DFT results

crystal  case  theory  remark  result
clean (100) surface of TiN  reaction Mo(CO)6 → Mo(CO)5* + CO* at a full inhibitor layer of benzenethiol (bound by PhSH → C6H5S* + ½ H2; 2.8 per nm²), 1.78 nm² cell  optB88-vdW//r²SCAN+rVV10  not checked against measurements; from a constrained structure, not a true saddle; its electronic state is in doubt; the inhibitors move aside, over an unknown barrier  activation barrier (from the adsorbed state) 1.39 eV
amorphous HfO2 with 6.7 OH per 100 Å² of surface  reaction Hf(NMe2)4 → HfC8H24N4(H)* (in which the surface's O-H bond parts, with what it took from the surface in brackets; Hf(NMe2)4 = tetrakis(dimethylamido)hafnium) at a full inhibitor layer of butyl(dimethylamino)dimethylsilane (bound by SiMe2(nBu)(NMe2) + H* → SiC6H15* + C2H7N; 2.5 per nm²), 1.19 nm² cell, gas at 10 Pa  transition-state theory on HSE06-D3(BJ)//r²SCAN+rVV10  not checked against measurements; one patch of a glass that a learned potential made; with estimated vibrations  Arrhenius activation energy of the reaction from the adsorbed state (250 °C) 1.50 eV; log10 of the rate constant of the reaction from the adsorbed state in s⁻¹ (250 °C) -4.6; log10 of the forward rate per site in s⁻¹, ignoring the reverse reaction (250 °C) -12.6
bare cubic TaN(100), distorted  reaction RuCpEt(CO)2 → C9H9O2Ru* + H* (by C-H scission, with the H going to the surface's N; RuCpEt(CO)2 = dicarbonyl(cyclopentadienyl)(ethyl)ruthenium), 1.54 nm² cell  RPBE//r²SCAN+rVV10  not checked against measurements; a structure isn't fully relaxed; its electronic state is in doubt; the ideal slab's distortion is peculiar to this cell  reaction energy (from the separated reactants to the adsorbed products, with the surface annealed) 0.36 eV
OH-terminated disordered RuO2 layer on Ru(0001) at 3.8 OH/nm², modelling native ruthenium oxide  isopropoxodimethylaluminium adsorbed, 1.57 nm² cell  RPBE//r²SCAN+rVV10  not checked against measurements; a lower, reacted state exists; its electronic state is in doubt; one patch of a glass that a learned potential made; the adsorbed molecule has a nearly broken bond; the reference surface relaxed to a lower form  molecular adsorption energy (negative if bound) -0.68 eV